Computed values

Compound & Symmetry & Functional & Directionally averaged hole effective mass (harmonic mean) [m₀] \\
\hline
HfZr$_{3}$S$_{8}$ & P$\bar{4}$m2, #115 & r2SCAN & 0.430 \\